DFT results

## Lu₄Si₃GeO₁₄ in R3̄m
MACE-MPA-0 (machine-learned potential) results
bulk modulus: 215 GPa

## MgHg2STe2 in P3m1
PBEsol results
bulk modulus: 43 GPa

## Sr2MgO2I2 in C2/m
r2SCAN results
bulk modulus: 33 GPa

## V2Pd3Pt3 in Fmmm
r2SCAN results
bulk modulus: 215 GPa

## Ba₅Bi₂OTe in P4/mmm
r2SCAN results
bulk modulus: 33 GPa

## SrMgAl3 in I-4m2
HISS results
bulk modulus: 52 GPa

## Co7Ni2Cu in P3m1
EAM (force field) results
bulk modulus: 174 GPa

## Mg₄Se₂I₃Br in Cm
rVV10 results
bulk modulus: 27 GPa

## LiAgGeN₂ in P4̄m2
PBEsol results
bulk modulus: 114 GPa

## Be₃HgSe₄ in P4̄3m
SevenNet-0 (machine-learned potential) results
bulk modulus: 67 GPa

## S in Pm-3m
r2SCAN results
bulk modulus: 92 GPa
lab value: S (Fddd): bulk modulus 7.8 GPa (298 K)

## CaLaGaSn in Amm2
PBEsol results
bulk modulus: 52 GPa

## RbYbSe₂ in P6₃/mmc
PBEsol results
bulk modulus: 41 GPa

## CoNiGeSi₃ in R3m
MACE-MPA-0 (machine-learned potential) results
bulk modulus: 158 GPa

## ordered InTe₀.₅Se₀.₅ in P3m1
r2SCAN+D3(BJ) results
bulk modulus: 25 GPa

## Be₃HgS₄ in P4̄3m, lattice fixed to that of Be₃HgSe₄
SevenNet-0 (machine-learned potential) results
bulk modulus: 39 GPa